First-principles data

r2SCAN+D3(BJ) run on C20H13Br2N (space group P-1) finished: calculated bandgap energy = 3.1 eV
WC run on CsGeN (space group P4/nmm) (remark: doubtful: the cells may differ in a second way, such as a distortion that only some of them made, so their differences needn't come from the stated change) finished: CBM effective mass = 1.59 mₑ
GGA-PBEsol run on Rh5Cu2 (space group Immm), +1.2% [001] uniaxial strain finished: volume per atom = 13 A^3/atom
PET-MAD-S 1.6 (machine-learned potential) run on Hg2ZnSTe2 (space group I-4m2) finished: lowest zone-centre optic mode frequency (negative when imaginary) = 32.22 1/cm
GGA-PBEsol run on Sc4PbTe3 (space group Pm-3m) finished: density of states within about 0.2 eV of the Fermi energy = 0.490 states/eV per atom, modulus of rigidity (Hill average) = 35.17 GPa, isotropic Young's modulus in the Voigt–Reuss–Hill (VRH) scheme = 90.31 GPa, elastic tensor component C11 = 169.9 GPa, elastic tensor component C12 = 19.51 GPa, elastic tensor component C44 = 19.97 GPa
GGA-PBEsol run on Ca3Ga (space group P4/mmm) finished: mass per unit volume = 2.486 g/cm³, average distance from each atom to its closest neighbor = 3.272 angstrom, unit-cell parameter a = 3.682 angstrom, unit-cell parameter c = 9.359 angstrom, first-shell ⟨d⟩ at the Ca site = 3.658 angstrom
AM05 run on Sc4H11F (space group Cm) finished: density of states within about 0.4 eV of the Fermi energy = 0.051 states/eV per atom
SevenNet-0 (machine-learned potential) run on Y3PdNiCuAl3 (space group P-6) finished: lowest zone-centre optic mode frequency (negative when imaginary) = 73.06 1/cm
GGA-PBEsol run on Ga5Al2As5Sb2 (space group R3m) finished: volume per atom = 24 A^3/atom
GGA-PBEsol run on CoCu2 (space group P-3m1), -1.5% biaxial strain in the (0001) plane finished: volume per atom = 11 A^3/atom
DFT-LDA run on TlLiHgTe2 (space group I-4m2) (remark: doubtful) finished: average high-frequency dielectric constant = 14.88, zero-frequency electronic refractive index (directional average) = 3.857
LAK run on HgSnSTe (space group P4/mmm) finished: density of states within about 0.2 eV of the Fermi energy = 0.256 states/eV per atom, Fermi velocity averaged over the Fermi surface = 7.866 10⁵ m/s
r²SCAN run on AlB4N5 (space group Imm2) (remark: doubtful) finished: hole eff. mass (directional harmonic avg.) = 0.746 mₑ
r²SCAN run on Cd4ZnGaN2 (space group P-6m2) finished: ΔEf = 0.5 eV per atom
GGA-PBEsol run on rhombohedral chromium(III) selenide, -3% biaxial strain in (0001), no Poisson relaxation finished: average distance from each atom to its closest neighbor = 2.448 angstrom, shortest Se–X distance (X in the first shell) = 2.443 angstrom, maximum distance from Se to its first-shell neighbors = 2.535 angstrom
r2SCAN+D3(BJ) run on C6Br3Cl3 (space group C2/c) finished: mass per unit volume = 2.817 g/cm³, average distance from each atom to its closest neighbor = 1.596 angstrom, unit-cell parameter a = 10.62 angstrom, unit-cell parameter b = 14.57 angstrom, unit-cell parameter c = 7.804 angstrom, cell angle beta (conventional cell) = 125.3 degrees
HSE run on Ba2IrPtSe6 (space group Fm-3m), at p = 4 GPa finished: calculated bandgap energy = 0.0 eV
PET-OMat-S (machine-learned potential) run on CoCu6Al7 (space group P2/m), +0.75% biaxial strain in the (001) plane finished: volume per atom = 13 A^3/atom
HSE run on AgAl2S4 (space group P-42m), (001) plane strained biaxially by +1.5% finished: calculated bandgap energy = 0.0 eV
vdW-DF2 run on CaW2O6 (space group P-31m) (remark: doubtful: it relaxed to a cell whose proportions differ from the given one's by over 8%) finished: volume per atom = 14 A^3/atom
GGA-PBEsol run on RbLiIrCl6 (space group P-31c) finished: magnetic moment per atom = 0.1 μB/atom
r²SCAN run on Mg2PbCl6 (space group P-31m), (0001) plane strained biaxially by +3% finished: calculated bandgap energy = 4.6 eV
HSE06+D3(BJ) run on HfPtVS6 (space group P-31m) finished: calculated bandgap energy = 0.0 eV
HISS run on Rb2Sn3Te5 (space group C2/m) finished: CBM effective mass = 0.26 mₑ